Compound, Case, Method, Remark, Result
"slab model of the tetragonal ZrO2 (110) surface (P42/nmc, free-standing, 6 cation layers)", "hkl in the 3.6 × 3.6 × 5.2 Å cell setting, 2 H2O/26 Å² adsorbed on each face", r2SCAN+rVV10, not checked against measurements, energy measured from the monoclinic (P21/c) bulk and a reservoir of free H2O at 0 K -1.2 meV per cation; energy of the uncleaved crystal above the bulk monoclinic phase (space group P21/c) 60.9 meV per cation
"free-standing Hf0.5Zr0.5O2 slab (parent phase: monoclinic P21/c, orientation: (111), cation layers: 2)", "alternating Hf/Zr layers, coverage of 4 H2O per 49 Å² surface cell on each side", r2SCAN+rVV10, not checked against measurements, energy measured from the monoclinic (P21/c) bulk and a reservoir of free H2O at 0 K -131.3 meV per cation